First-principles data

Formula & Space group & System & Functional & Remark & Result & experimental value \\
\hline
MoRe & Cmm2 & at 9 GPa & GGA-PBE & - & cell length a 3.107 Å; cell parameter along the b axis 4.386 Å; lattice parameter c 13.20 Å; calculated density 15.63 g/cm³; average distance from each atom to its closest neighbor 2.685 Å; smallest first-neighbour distance of molybdenum 2.687 Å & - \\
monoclinic lithium tellurite (Li2TeO3) & C2/c & -2.4% biaxial strain in the (001) plane & PBE+D3(BJ) & - & cell length a 4.881 Å; cell parameter along the b axis 9.314 Å; lattice parameter c 13.30 Å; calculated density 4.182 g/cm³; average distance from each atom to its closest neighbor 1.884 Å; smallest first-neighbour distance of lithium 1.887 Å & - \\
tetragonal Pb3S6Sn2Zn & P4mm & at 0.5 GPa & r2SCAN meta-GGA & - & cell length a 4.125 Å; lattice parameter c 17.41 Å; calculated density 6.261 g/cm³; average distance from each atom to its closest neighbor 2.638 Å & - \\
TbH2 & Fm-3m & -0.75% biaxial strain in the (111) plane & GGA-PBEsol & not the ground state & cell length a 5.159 Å; calculated density 7.786 g/cm³; average distance from each atom to its closest neighbor 2.232 Å; smallest first-neighbour distance of terbium 2.232 Å; maximum first-shell bond length around terbium 2.239 Å; relative change in the (111) interplanar spacing 0.286 % & unstrained TbH2 (fluorite, Fm-3m): density = 7.4 g/cm³; unstrained TbH2 (β (fluorite), Fm-3m): a = 5.248 Å (300 K) \\
tetragonal O8Sc2TaV & I-4 & - & r2SCAN meta-GGA & - & cell length a 4.935 Å; lattice parameter c 10.53 Å; calculated density 5.823 g/cm³; average distance from each atom to its closest neighbor 1.868 Å; smallest first-neighbour distance of oxygen 1.729 Å; maximum first-shell bond length around oxygen 2.213 Å & - \\
greenockite (cadmium(II) sulfide) & - & - & GGA-PBE & - & cell length a 4.200 Å; lattice parameter c 6.836 Å; calculated density 4.594 g/cm³; average distance from each atom to its closest neighbor 2.568 Å; smallest first-neighbour distance of sulfur 2.568 Å; maximum first-shell bond length around sulfur 2.574 Å & a = 4.135, c = 6.749 Å (hexagonal), density = 4.82 g/cm³ (300 K) \\
tetragonal Al2O6SrTi & I-42m & - & r2SCAN meta-GGA & - & cell length a 5.204 Å; lattice parameter c 7.301 Å; calculated density 4.794 g/cm³; average distance from each atom to its closest neighbor 1.956 Å & - \\
monoclinic Ge3O8Si & P2 & +3% uniaxial strain along [100] & GGA-PBE & - & cell length a 4.438 Å; cell parameter along the b axis 5.290 Å; lattice parameter c 4.728 Å; calculated density 5.595 g/cm³; average distance from each atom to its closest neighbor 1.848 Å; smallest first-neighbour distance of silicon 1.804 Å & - \\